DFT results

compound  symmetry  method  remark  result
Ba2PtIrN2  Pmmm  DFT (r2SCAN)  metallic, and in good metals electrons carry most of the heat  electronic part of the thermal conductivity at 300 K derived from the electrical resistivity via the W–F law 140 W/(m K); Pugh ratio (K/G) 2.28; longitudinal sound velocity 4.30 km s⁻¹; transverse wave speed cT 2.26 km s⁻¹; average acoustic velocity 2.53 km s⁻¹; Debye temp. 274 K; minimum lattice thermal conductivity κ_min 0.65 W/(m K)
In3Te2  R-3m  r2SCAN+rVV10  metallic, and in good metals electrons carry most of the heat  charge-carrier thermal conductivity LσT at 300 K calculated with r²SCAN 23 W/(m K); Pugh ratio (K/G) 1.81; longitudinal sound velocity 3.13 km s⁻¹; transverse wave speed cT 1.76 km s⁻¹; average acoustic velocity 1.96 km s⁻¹; Debye temp. 187 K; minimum lattice thermal conductivity κ_min 0.38 W/(m K)